{"formula": "V_O near the a-ZrO2/a-Al2O3 interface", "case": "3-coordinated site (all Al) in amorphous Al2O3, 5.2 Å away from interface 2", "xc": "HISS", "remark": "one site in one model; shallow levels aren't counted; a lower structure may be missing", "stable charge with the Fermi level at the VBM of amorphous ZrO2 [e]": 2, "stable charge with the Fermi level at the CBM of amorphous ZrO2 [e]": 0.00}